Computed values

Compound & Case & Method & Quadrupole coupling eQVzz/h of ⁶⁹Ga [MHz] & Net spin on the atom (in its Voronoi cell) [electrons] \\
\hline
α-GaN & complex formed by an As dopant on a N site and the N vacancy, charge 0, spin 1/2, about Cs symmetry, nucleus: Ga with 3 N at 1.95 to 1.97 Å and 1 Ga at 2.61 Å, 3.21 Å from the atom with the most spin & PBEsol on HSE06 geometries & 21.0 & 0.093 \\